Computed values

## wurtzite BeO, migration of the Ga_{Be}–V_{Be} pair, q=-1
RPA+ on HSE06's orbitals results
remark: this method missed its lab check
barrier height for (0 0 1) in-plane migration: 1.87 eV

## GaN, Hf migration by the interstitial mechanism, wurtzite, charge +4
r²SCAN results
remark: In r2SCAN a form with the displaced host atom further from the guest, or the host further rearranged, lies up to 0.2 eV below the lowest compact form; this method missed its lab check
barrier height for (0 0 1) in-plane migration: 1.62 eV

## ZrO2, He migration by the interstitial mechanism, monoclinic, charge 0
HSE06 results
remark: this method missed its lab check
barrier height for (1 0 0) in-plane migration: 1.55 eV

## garnet Al5O12Y3, Sn interstitial migration, q=+4
HSE06 results
remark: r2SCAN's barrier changed by -0.30 eV from the smaller supercell to the larger, so it may not be converged in the cell's size; In r2SCAN a form with the displaced host atom further from the guest, or the host further rearranged, lies up to 0.2 eV below the lowest compact form
3D migration energy barrier E_m: 1.94 eV

## Lu2O7Ru2 [Fd-3m], vacancy-mediated O self-diffusion, ion charge: -2, path: the easiest
HSE06 on a learned potential's paths results
migration barrier: 0.68 eV

## ZrSiO4 [I41/amd], C migration by the vacancy mechanism, zircon-type, on O's site, paired with a vacancy of O, charge -2
r²SCAN results
3D migration energy barrier E_m: 3.95 eV
maximum E_saddle among steps that move the dopant: 3.95 eV

## bulk 2H-MoS2, N interstitial migration, q=0, unpaired electrons: 1
r²SCAN results
migration energy for two-dimensional diffusion in the (0 0 1) plane: 2.23 eV
3D migration energy E_m (upper bound): 2.47 eV

## Cu [Fm-3m], Au migration by the vacancy mechanism, fcc, on Cu's site, paired with a vacancy of Cu
r²SCAN results
3D migration energy barrier E_m: 0.80 eV
maximum E_saddle among steps that move the dopant: 0.80 eV
activation energy of the diffusion coefficient: 1.80 eV
vacancy formation energy (VFE): 1.18 eV
E_b (solute–vacancy, positive = attractive): 0.18 eV
measured: Cu (Fm-3m): activation energy of diffusion = 1.9471 eV (for Au)